ZrMnO4 [P21/c] was studied in hybrid DFT (HSE06), where its calculated band gap equals 2.3 eV.
Within DFT (PBEsol), a sheet of Ge3TeSeS4 (remark: doubtful) is found to have an electron affinity χ of 5.5 eV.
the lead tin sulfide PbSn$_{4}$S$_{5}$ [R$\bar{3}$m, no. 166] was studied in DFT (r2SCAN), where its cell volume per atom equals 25 Å³/atom.
Within optB88-vdW, Al$_{2}$GeSe [I$\bar{4}$2d, no. 122] ((001) plane strained biaxially by -2.4%, remaining dimensions unchanged) is found to have a directionally averaged hole effective mass (harmonic mean) of 0.507 m_e, a strain-induced change in total energy of 11.12 meV atom⁻¹ and a direction-averaged in-plane stress σ$_{ip}$ (positive for tension) of -3.164 GPa.